Calculated properties

formula  theory  nearest surface Si distance from adsorbate Zr [Å]  minimum Zr(ads)-Zr(surf) bond distance [Å]  nearest surface Si distance from adsorbate C [Å]  longest C-H bond length in the adsorbate [Å]  zirconium–nitrogen bond length in the adsorbate [Å]  longest C-N bond length in the adsorbate [Å]
Zr(CH3NCH2) adsorbed on Si-terminated ZrSi2(021) (axes c < a < b)  rev-vdW-DF2  2.69  3.07  1.95  1.11  2.06  1.46